Calculated properties

SiO₂ (amorphous, low density), one HF molecule, bottleneck of one cell, d(center–nearest atom) = 2.9 Å in the unperturbed host, guest–host d_min = 2.25 Å for H···O by transition-state theory on r2SCAN+rVV10 (remark: not checked against measurements; the glass is a bond-switching model; may hold only below about 10^4 Pa; a lower path may be missing; uncertain by an order of magnitude or more; a real film may be far more permeable) => log10 of the permeability in mol/(m s Pa) (that cell's, dilute gas, 25 °C) -9.9
the gas-phase dissociative ionization e⁻ + C3H8 → C2H5 + CH3⁺ + 2 e⁻, parent molecule: propane by B2GP-PLYP-D3(BJ)//ωB97X-D3(BJ) (remark: this method's mean absolute error is over its lab check's limit) => thermochemical threshold energy at 0 K 13.43 eV
TiRh₃ (space group Pm3̄m), at the r2SCAN equilibrium geometry by HSE06 + Boltzmann transport with a constant mean free path (remark: not checked against measurements) => transverse orbital magnetoresistance Δρ/ρ (averaged over three axes, with field times mean free path at 100 T nm) 0.28 %, transverse orbital magnetoresistance Δρ/ρ (averaged over three axes, with field times mean free path at 1000 T nm) 15 %, longitudinal orbital magnetoresistance Δρ/ρ (averaged over three axes, with field times mean free path at 100 T nm) 0.097 %, longitudinal orbital magnetoresistance Δρ/ρ (averaged over three axes, with field times mean free path at 1000 T nm) 2.8 %
monoclinic hafnia, oxygen-site phosphorus, charge +2, spin 1/2, on the O site with 3 Hf at a mean 2.08 Å, about C1 symmetry, nucleus: P with 1 O at 1.69 Å and 3 Hf at 2.50 to 2.82 Å, part of the defect and with the most spin by PBEsol on HSE06 geometries (remark: this charge is never the stable one) => net spin on the atom (in its Voronoi cell) 0.513 electrons
the reaction CH3CH* → CH3C* + H* on Mo(111) by optB88-vdW//rev-vdW-DF2 (remark: not checked against measurements) => reaction energy (each species adsorbed separately) -0.52 eV
N dangling bond (backed by two Si) with Se in place of the N near the interface of nitrided SiO2 on Si(001), 2.0 Å into the a-SiO₂ from interface 2 by r2SCAN (remark: one site in one model; not checked against measurements) => passivation reaction energy (negative if exothermic) exchanging atoms with trigonal Se and N2 molecules (Fermi level at mid-gap of Si) 0.25 eV
*MoNCl₂ + *H → *MoNCl + *HCl over Mo/N-terminated β-phase Mo₂N(001) by r2SCAN+rVV10//rev-vdW-DF2 (remark: this method puts whole depositions too far uphill) => reaction energy (each species adsorbed separately) 1.86 eV
a-InGaO (In:Ga = 3:1), In atom (bonded to 6 O at 2.11 to 2.43 Å), quenched structure 3, no defects by r2SCAN with semicore states (remark: such values missed their lab check, which had only other elements; a learned potential made the glass) => quadrupole coupling C_Q of ¹¹⁵In 246 MHz
clean (110) facet of W, tetrakis(dimethylamido)hafnium adsorbed on a full inhibitor layer of benzotriazole (bound by benzotriazole → C6H5N3*; 2.0 per nm²), A = 1.48 nm², P = 10 Pa by transition-state theory on optB88-vdW//r2SCAN+rVV10 (remark: not checked against measurements; with estimated vibrations) => log10 of the equilibrium fractional coverage by the intact molecule, ignoring reactions (250 °C) -4.0
amorphous In-Ga-Zn oxide (In:Ga:Zn = 1:2:1), O atom (bonded to 1 In and 2 Ga; 3.50 Å from the defect) at interstitial H (charge -1; as a hydroxyl; nearest metals Zn at 2.5 Å, Zn at 2.5 Å, Zn at 2.5 Å, Ga at 3.2 Å and Ga at 3.2 Å) by r2SCAN (remark: not checked against measurements; a learned potential made the glass; metals trap two of the electrons, and in HSE06 such forms are almost never as stable as charge +1; includes a lasting rearrangement of the glass; without the cell's charged background, about 0.2 eV higher per unit of positive charge; with the core hole its sign may differ) => initial-state O 1s binding-energy shift (relative to its element's mean in the defect-free film) 0.12 eV, initial-state O 1s binding-energy shift (relative to the same atom without the defect) 0.01 eV
surface reaction SiCl₂OCH(CH₃)₂(ad) → CH₃CH(CH₃)O(ad) + SiCl₂(ad) on Si-terminated TiSi₂(021) (C49 phase, axis order a < c < b) by optB88-vdW//rev-vdW-DF2 (remark: not checked against measurements) => reaction energy (each species adsorbed separately) -0.30 eV
oxygen vacancy (V_O) close to the interface between amorphous Al₂O₃ and amorphous InGa₃Zn₂O₈, at a depth of 4.2 Å in amorphous Al₂O₃ from interface 1, 4-fold coordinated by Al by TASK (remark: one site in one model; a metastable level in HSE06; the same calculation in HSE06 missed its lab check) => transition level above valence band of amorphous InGa3Zn2O8 (+1/0) 2.64 eV